First-principles data

hydroxylated monoclinic HfO2 (-111) facet with 2.3 terminal OH and 2.3 μ-OH groups per nm², surface Hf atom (bonded to 6 O, and to N of the adsorbate; 1.8 Å below the adsorbate-free surface's top heavy atom; one of 2 alike) beside the adsorbed product of the step O-Hf(C5H5)(NMe2)2* + O → O-Hf(C5H5)(NMe2)(NMeCH2)* + OH (earlier: HfCp(NMe2)3 binds at O-H and loses NMe2 as HNMe2), θ = 0.76 nm⁻² by r²SCAN ΔSCF on r²SCAN+rVV10 geometries (remark: its lab check passed, but had no case like this; the product may have lower forms; less sure for a transition metal in a compound) → Hf 4f7/2 relative binding energy (substrate line set to zero) -0.06 eV, Hf 4f7/2 XPS shift due to initial-state effects, measured from the substrate's own peak 0.01 eV, core-hole screening contribution to the Hf 4f7/2 BE shift relative to the substrate signal -0.07 eV
H-saturated Si(100)-2×1 (two H per dimer, one on each Si), band of the C-H stretch of CH bonded to two C and Si (one mode per cell) at the reacting site after the step Si-H* + CoCp2 → Si-C5H5* + CoH(C5H5), 1.2 nm² supercell by DFT-PBEsol (remark: the product may have lower forms) → wave number (harmonic) 2982 1/cm
the reaction Al(N(CH3)2)Br2* → Al(N(CH3)2)Br* + Br* on Al-terminated D023-ZrAl3(110) by optB88-vdW//rev-vdW-DF2 (remark: the same calculation in rev-vdW-DF2 missed its lab check) → E_a from the adsorbed reactant 0.08 eV, transition-state energy relative to the gas-phase reactant -2.69 eV
third transition state in the aqueous cleavage of the Si-Si bond of SiF-Si at a corner of a ten-atom cage cut from silicon and capped with H, as on a (111) face (a cluster model of silicon) by acid hydrolysis with H3O⁺, 3 further explicit waters, etchant at 1 mol/L, associative path; at this point: 2 H transfers by B3LYP-D4/C-PCM → distance between the central Si and the leaving Si 4.110 Å, abs(ν_imag) 275 1/cm
W in Im-3m, ordered alloy with Os on 1 of 16 W sites, neutral W15Os cell of symmetry Pm-3m by RPBE → average cell edge a reduced to the host unit cell 3.189 Å
amorphous In-Ga-Zn oxide (In:Ga:Zn = 2:1:3), O atom (bonded to 2 In and 2 Zn; 2.73 Å from the defect) at interstitial H (charge -1; as H on metal; nearest metals Zn at 1.9 Å, In at 1.9 Å, Zn at 2.1 Å, Zn at 2.2 Å and In at 3.4 Å) by DFT (r2SCAN) (remark: such values missed their lab check; a learned potential made the glass; usually not the lowest form at this charge; includes a lasting rearrangement of the glass) → NQCC C_Q for ¹⁷O -2.81 MHz, asymmetry parameter η of the electric field gradient tensor 0.89
Ge(111) with a full monolayer of H in on-top sites, loss peak (mostly the Ge-H stretch of GeH bonded to three Ge) in the infrared difference spectrum (after less before, reacting groups only, field normal to the surface, 20 cm-1 line width) of the step Ge-H* + Hf(NMe2)4 → Ge-Hf(NMe2)3* + HNMe2, 1.2 nm² supercell by r²SCAN+rVV10 (remark: not checked against measurements; the product may have lower forms) → integrated IR intensity of a single line as high as the loss peak, per cell 120 km/mol
amorphous oxide with a metal composition of In:Ga:Zn = 1:1:4, O atom (bonded to 1 In and 2 Zn; 3.01 Å from the defect) at an O vacancy holding one H (charge +1; as H on metal; the missing O was bonded to 1 In, 1 Ga and 2 Zn; nearest metals Ga at 1.8 Å, Zn at 2.0 Å, In at 2.5 Å, Zn at 2.6 Å and Ga at 3.2 Å) by HSE06 on r²SCAN geometries (remark: such values missed their lab check; a learned potential made the glass) → NQCC C_Q for ¹⁷O 5.94 MHz
Ru(0001), with a quarter layer of O in hcp hollows (2×2), band of the skeletal bend at C bonded to two C and three Ru (one mode per cell) at the reacting site after the step RuCp2 → C10H9Ru* + H* (RuCp2 dissociates at a C-H bond of a ring), 1.0 nm² cell by DFT-PBEsol (remark: such values missed their lab check in r2SCAN+rVV10; the product may have lower forms) → wave number (harmonic) 540 1/cm
amorphous oxide with a metal composition of In:Ga:Zn = 1:2:1, O atom (bonded to 2 Ga and 1 Zn; 2.90 Å from the defect) at an O vacancy holding one H (charge +1; as H on metal; the missing O was bonded to 2 In and 1 Ga; nearest metals Ga at 1.9 Å, In at 2.3 Å, In at 2.3 Å, Zn at 3.0 Å and In at 3.7 Å) by DFT (r2SCAN) (remark: such values missed their lab check; a learned potential made the glass) → NQCC C_Q for ¹⁷O -4.84 MHz, asymmetry parameter η of the electric field gradient tensor 0.66
amorphous ternary oxide containing indium and gallium in a mole ratio of 1 to 5, Ga atom (bonded to 5 O; to 4 O without the defect; 2.23 Å from the defect) at interstitial H (charge -1; as a hydroxyl; nearest metals Ga at 2.2 Å, Ga at 2.3 Å, Ga at 2.3 Å, Ga at 2.6 Å and Ga at 2.7 Å) by DFT (r2SCAN) (remark: such values missed their lab check; a learned potential made the glass; metals trap two of the electrons, and in HSE06 such forms are almost never as stable as charge +1; includes a lasting rearrangement of the glass) → C_Q (e²qQ/h) of ⁷¹Ga -25.5 MHz, asymmetry parameter η of the electric field gradient tensor 0.68
clean h-La2O3(0001) surface, F atom (in F5Mo; bonded to Mo, and to 2 La of the surface; F-Mo 2.07 Å, F-surface La 2.70 to 2.71 Å) of reacted MoF6 (split into F5MoO (with O from the slab, on La) and F (on La)), θ = 0.83 nm⁻² by HSE06 ΔSCF on r²SCAN+rVV10 geometries (remark: its lab check passed, but had no case like this; other products may be lower; a little less sure, as it converged slowly) → E_B(F 1s) (adsorbate-free surface E_vac = 0, calibrated to one experimental line) 689.80 eV